surface reaction in which Rh(cod)(Cp)* and O* give Rh(cyclo[CCH2CH2CHCHCH2CH2CH])(Cp)* and OH* on a Rh(100) slab, cod: 1,5-cyclooctadiene | optB88-vdW//rev-vdW-DF2 (remark: the same calculation in rev-vdW-DF2 missed its lab check) | transition-state energy relative to the separately adsorbed reactants: 1.38 eV
an N vacancy with added H near the interface of Si3N4 on Si(001), 3.7 Å into the amorphous Si3N4 from interface 1 | HSE06 (remark: one site in one model; one charge is only metastable; the passivant doesn't stay bonded at the defect; its depth differs with its charge; this method missed its lab check) | energy of the +2/0 charge transition level above the valence-band maximum of silicon: -0.03 eV
pristine Mo(110), band of the symmetric C-H stretch of CH3 bonded to three Mo (one mode per cell) at the reacting site after the step OMe* → O* + CH3* (earlier: OMe is adsorbed alone), 1.1 nm² cell | PBEsol (remark: not checked against measurements; the product may have lower forms) | infrared intensity I⊥ (per cell, field perpendicular to the surface plane): 0.4 km/mol
Cl transfer from adsorbed Si2Cl6 to the surface, leaving adsorbed SiCl2SiCl3, on Si-terminated C54-TiSi2(111) already bearing 3.7 N(CH3)2 per square nanometer, 1.36 nm² cell | rev-vdW-DF2 (remark: this method missed its lab check on clean surfaces' barriers; the barrier may be too low, as DFT didn't follow the whole path) | ETS − EIS, with the adsorbed reactant as initial state: 0.85 eV | TS energy vs. gas-phase reactant: 0.38 eV